First-principles data

[r²SCAN] PaNiRh2 (P4/mmm): 6d orbital population per Pa atom (occupied states) = 3.3, centroid of the occupied Pa 6d PDOS (EF = 0) = -3.43 eV, 5f orbital population per Pa atom (occupied states) = 1.7, centroid of the occupied Pa 5f PDOS (EF = 0) = -2.19 eV, 3d orbital population per Ni atom (occupied states) = 8.8, centroid of the occupied Ni 3d PDOS (EF = 0) = -1.69 eV
[r²SCAN+rVV10] silver sulfide AgS2 (C2/m, no. 12): 4d orbital population per Ag atom (occupied states) = 9.7, occupied Ag 4d band center relative to the valence band maximum = -4.54 eV, 3p orbital population per S atom (occupied states) = 4.4, occupied S 3p band center relative to the valence band maximum = -3.74 eV